r²SCAN+U gives Ra<sub>4</sub>CoRe<sub>2</sub>O<sub>12</sub> (space group R-3m) a calculated min. direct gap of 2.04 eV and a calculated band-gap energy (incl. SOC) of 2.01 eV.
r²SCAN predicts that PdAuO2 (space group C2/m) has a cell volume per atom of 13.9 Å³/atom.
r²SCAN gives Fe<sub>3</sub>Pd<sub>3</sub>Pt<sub>2</sub> (space group Pmmm) an iron 3d density of states at the Fermi energy per eV per iron atom of 0.68, a palladium 4d density of states at the Fermi energy per eV per palladium atom of 0.26 and a platinum 5d density of states at the Fermi energy per eV per platinum atom of 0.23.
r²SCAN predicts that Sc4Ru3Ge (space group R-3m) has an imaginary part of the interband dielectric function at 3 eV of 14 and an imaginary part of the interband dielectric function at 5 eV of 11.
r²SCAN predicts that Li<sub>2</sub>Ge<sub>2</sub>O<sub>5</sub> (space group Ccc2) has an electron effective mass m<sub>e</sub>* along the c direction of 0.49 m_0, an effective electron mass in the b direction of 0.54 m_0 and an electron effective mass along a of 0.55 m_0.
r²SCAN+rVV10 gives MnN<sub>4</sub>H<sub>8</sub>Cl<sub>2</sub> (space group C2/m) a largest sphere-integrated spin magnetic moment of 4.26 Bohr magnetons.
r²SCAN predicts that ordered Ta<sub>0.5</sub>Nb<sub>0.5</sub>Fe (space group Fm-3m) has an imaginary part of the interband dielectric function at 3 eV of 21 and an imaginary part of the interband dielectric function at 5 eV of 14.
HSE gives Bi<sub>4</sub>O<sub>4</sub>Se<sub>3</sub> (space group Amm2) a calculated electronic band gap of 1.23 eV.